DFT results

optB88-vdW predicts that cubic PbHfO3 (space group Pm-3m) has a K_0 of 174 GPa. In the lab, PbHfO3 (orthorhombic perovskite, Pbam) shows a bulk modulus of 142 GPa.